Computed values

[PET-OMAD-S (machine-learned potential)] Sr3S2Te in P-3m1 (remark: without LO-TO splitting): highest zone-center phonon frequency = 239 cm-1